First-principles data

| crystal | space group | system | functional | remark | result | experiment |
|---|---|---|---|---|---|---|
| Ti₇WCo₁₆Ge₈ | Fm-3m, no. 225 | - | r2SCAN | - | compression modulus 204 GPa | - |
| Fe₂Pt₃ | Fdd2, no. 43 | - | r2SCAN | - | density ρ 16.00 g/cm3; energy relative to the most stable decomposition products 86 meV per atom; cohesive energy per atom 5.51 eV per atom; electronic density of states at the Fermi level N(EF) 0.65 per eV per atom | - |
| Ra2HoSbO6 | Fm-3m | - | r2SCAN | - | volume 15.3 Å³ per atom | - |
| Y₅Zr₃N₈ | R-3m, no. 166 | O interstitial | r2SCAN | - | binding energy of a single interstitial O atom 1.97 eV; relaxation volume of one O interstitial 13.0 Å³; M_tot(host cell + one O atom) − M_tot(host cell) 0.00 Bohr magnetons | - |
| AgZn₂AlO₄(101) slab | I-42m, no. 121 | - | r2SCAN | may be polar | specific surface energy 1.29 J/m^2 | - |
| Ba2Sc2O5 | Ima2 | (110) surface | r2SCAN | may be polar | specific surface energy 1.57 J/m^2 | - |
| ScCo₃P₂ | C2/m, no. 12 | - | r2SCAN | - | ΔHf -0.86 eV per atom | - |
| Ca₄N₂S | I4₁/amd, no. 141 | - | r2SCAN+rVV10 | - | density ρ 2.58 g/cm3; energy relative to the most stable decomposition products 48 meV per atom; cohesive energy per atom 4.46 eV per atom | - |
| HgZn₂Te₂Se | Cmc2₁, no. 36 | - | an optimally tuned hybrid (PBE-based) | - | tuned short-range exact-exchange mixing parameter 32.4 %; second central moment of the Wannier function used in the tuning procedure 3.93 Å² | - |
| Ga₇AlP₈ | F-43m, no. 216 | Ga-site Sn | the study of a defect in HSE06 (with r2SCAN's lattice and size correction) | - | HSE06 trap depth of the deepest defect level, relative to the nearest band edge 0.05 eV; HSE06 tin donor ionization energy 0.05 eV | - |
| KSbS₂ | C2/c, no. 15 | - | r2SCAN+rVV10 | - | density ρ 3.26 g/cm3; energy relative to the most stable decomposition products -24 meV per atom; cohesive energy per atom 3.32 eV per atom | density 3.26 g/cm³ (monoclinic, X-ray density) |
| Pr₃Ni | Pnma, no. 62 | - | r2SCAN | - | elastic shear modulus 14 GPa; Young's modulus 37 GPa | - |
| cubic perovskite strontium metasilicate | - | - | r2SCAN+rVV10 | - | ΔHf -3.09 eV per atom | SrSiO3 (C2/c): formation enthalpy -1633.9 kJ/mol (298 K) |
| MoSiO₅ | C2/c, no. 15 | - | HSE06 | - | magnetization M 0.00 μB/atom | - |
| Ge₂SiS₆ | Ibam, no. 72 | - | r2SCAN | - | magnetization M 0.00 μB/atom | - |
| LiMg2 | P-3m1 | - | r2SCAN | - | ΔHf -0.01 eV per atom | - |